Computed values

| formula | space group | method | volume [Å³/atom] |
|---|---|---|---|
| CaAg₂O₄ | I4₁/a | PBEsol | 12.5 |